We ran optB88-vdW//rev-vdW-DF2 on CH3OH(ads) → CH3(ads) + OH(ads) on Ru(0001) at a p-cymene precoverage of 0.6 nm⁻² (1.59 nm² cell, cymene: p-cymene) (remark: the same calculation in rev-vdW-DF2 missed its lab check on clean surfaces' barriers) and found that its activation barrier relative to the adsorbed reactant is 1.75 eV, its transition-state energy relative to the separately adsorbed products is 2.51 eV and its Ea,app (from the gas-phase reactant) is 1.02 eV. When Ni(CH2CHCH2)2(ads) → Ni(CH2CHCH2)(CH2CHCH)(ads) + H(ads) over H-precovered (10.7 per nm²) Al/Ni-terminated NiAl(110) (surface cell area 0.94 nm²) is calculated with RPBE//rev-vdW-DF2 (remark: the layer rearranges into a higher form than its reference, and a lower one may exist; the reactant is unbound in this method, so this means little), the activation barrier relative to the adsorbed reactant is 1.46 eV. When the reaction MoCp(CO)2(NO)* → Mo(CO)2(NO)* + (Cp)* on Mo(321) precovered with 6.6 CO per nm² (1.67 nm² cell) is calculated with optB88-vdW//rev-vdW-DF2 (remark: the same calculation in rev-vdW-DF2 missed its lab check on clean surfaces' barriers; the layer rearranges into a higher form than its reference, and a lower one may exist; only an estimate, as no saddle converged), the activation barrier relative to the adsorbed reactant is 3.60 eV and the Ea,app (from the gas-phase reactant) is -1.13 eV. We ran r2SCAN+rVV10//rev-vdW-DF2 on the reaction Ir(CH2CHCH2)3* → Ir(CH2CHCH2)2(CH2CHCH)* + H* on Ir(211) precovered with 7.7 O per nm² (1.82 nm² cell) (remark: the same calculation in rev-vdW-DF2 missed its lab check on clean surfaces' barriers) and found that its activation barrier relative to the adsorbed reactant is 0.26 eV and its Ea,app (from the gas-phase reactant) is -2.37 eV. We ran rev-vdW-DF2 on the reaction Rh(hfac)(CO)* → Rh(hfac)* + CO* on Rh(100) (hfac: hexafluoroacetylacetonate) (remark: this method missed its lab check) and found that its activation barrier relative to the adsorbed reactant is 0.46 eV. We ran optB88-vdW//rev-vdW-DF2 on the elementary step CH2C(C)CC* → CHC(C)CC* + H* at the Al/Ru-terminated (110) surface of RuAl (remark: the same calculation in rev-vdW-DF2 missed its lab check) and found that its activation barrier relative to the adsorbed reactant is 1.17 eV. When the reaction Al(iPr-amd)Cl* → Al(iPr-amd)* + Cl* on Al/Cu-terminated θ-CuAl2(101) (iPr-amd: N,N'-diisopropylacetamidinate) is calculated with r2SCAN+rVV10//rev-vdW-DF2 (remark: the same calculation in rev-vdW-DF2 missed its lab check; the top lies below the separated reactants or products), the activation barrier relative to the adsorbed reactant is 0.31 eV. We ran optB88-vdW//rev-vdW-DF2 on CH3C(CH2)CH3* → CH3C(CH2)CH2* + H* on Al/Cu-terminated η2-CuAl(001) (axes b < c < a) (remark: the same calculation in rev-vdW-DF2 missed its lab check) and found that its activation barrier relative to the adsorbed reactant is 1.26 eV and its Ea,app (from the gas-phase reactant) is 0.01 eV.